NiCu5Co2 in P2/m | GGA-PBEsol | density of states within about 0.4 eV of the Fermi level 0.843 states/eV per atom | spin polarisation near the Fermi level -43.83 % | shear modulus (Hill average) 76.79 GPa | Young's modulus (Hill average) 203.1 GPa | highest zone-centre vibration of the computed cell 288.6 cm⁻¹ | largest spin moment on one atom 1.575 μB
ilmenite-type sodium niobate in R-3, biaxially strained by +2% in the (0001) plane, cell otherwise fixed | r²SCAN | lowest optical phonon at the zone centre (negative if imaginary) 157.0 cm⁻¹ | mean electronic relative permittivity 3.727 | long-wavelength refractive index (mean over directions) 1.931 | birefringence (extraordinary less ordinary index) -0.394
GaSc6N7 in I4/mmm | GGA-PBEsol (remark: without LO-TO splitting) | top optical phonon 690 cm⁻¹
InHf2N in P6_3/mmc | MACE-MPA-0 (machine-learned potential) | shear modulus (Hill average) 78.86 GPa | Young's modulus (Hill average) 202.1 GPa | elastic constant C11 238.8 GPa | elastic constant C12 81.33 GPa | elastic constant C13 119.5 GPa | elastic constant C33 283.8 GPa
Pb2SnSTe2 in P3m1, -1.6% biaxial strain in the (0001) plane | GGA-PBEsol (remark: without LO-TO splitting) | top optical phonon 180 cm⁻¹
Ga2CuAgSe2Te2 in C2 | DFT-LDA | volume 25.1 Å³ per atom
Nb3Co2Cu in P-3m1 | MS1 | density of states within about 0.2 eV of the Fermi level 0.814 states/eV per atom
CdGaAlSSe3 in P1 | HSEsol | theoretical band gap 2.85 eV
Nb5Si in Cmmm | r²SCAN | volume 17.2 Å³ per atom
Ru9MoNb2 in P-3m1 | r²SCAN | volume 14.3 Å³ per atom
Hf3SeS2 in Cmcm | SOGGA11 | longitudinal speed of sound in a polycrystal 4.929 km/s | transverse speed of sound in a polycrystal 2.807 km/s | elastic Debye temperature 354.7 K
Ir3Ge in I4/mcm | PET-OMAD-S (machine-learned potential) | shear modulus (Hill average) 124.8 GPa | Young's modulus (Hill average) 327.4 GPa | elastic constant C11 476.5 GPa | elastic constant C12 187.0 GPa | elastic constant C13 200.8 GPa | elastic constant C33 486.8 GPa
ordered Ba0.5Sr0.5ScTe3 in Cm | GGA-PBEsol (remark: without LO-TO splitting) | top optical phonon 222 cm⁻¹
Al2GaP3 in Immm, at the lattice parameters of GaAl2As3 | r²SCAN | lowest optical phonon at the zone centre (negative if imaginary) -61.82 cm⁻¹
Sc2GeS4 in R-3m | MACE-MPA-0+D3(BJ) (machine-learned potential) | bulk modulus 36 GPa
Zr2Co2Ag in C2/m | GGA-PBEsol | volume 16.0 Å³ per atom
CoPtO2 in R-3m, (0001)-plane biaxial strain: +1.2% | HSE | density of states within about 0.2 eV of the Fermi level 0.059 states/eV per atom | energy relative to the unstrained cell 4.534 meV/atom | mean in-plane stress, positive in tension 5.822 GPa
MoZnN2 in P6_3mc, biaxially strained by +3% in the (10-10) plane, cell otherwise fixed | HSE (remark: doubtful) | theoretical band gap 0.29 eV
Mg3Hg3S5Te in P3m1, at the lattice parameters of Cd3Mg3S5Te | r2SCAN0 | theoretical band gap 0.95 eV
CuBa2S3 in Immm | PBEsol+DMFT | largest lasting moment of a d shell in the paramagnet 0.015 μB | largest instantaneous moment of a d shell 0.366 μB | mass enhancement of the quasiparticles 1.002
Ru3NbSi4 in R3 | MACE-MPA-0 (machine-learned potential) | shear modulus (Hill average) 99.74 GPa | Young's modulus (Hill average) 258.6 GPa | elastic constant C11 344.5 GPa | elastic constant C12 142.8 GPa | elastic constant C13 123.8 GPa | elastic constant C33 444.0 GPa
CaGe3S4 in Pm | BEEF-vdW | volume 22.9 Å³ per atom
In5Sb3Te3 in Pmm2 | PET-OMat-S (machine-learned potential) | volume 38.1 Å³ per atom
Rb2NaInI4 in P2/m, +0.75% biaxial strain in the (100) plane | GGA-PBEsol (remark: without LO-TO splitting) | top optical phonon 114 cm⁻¹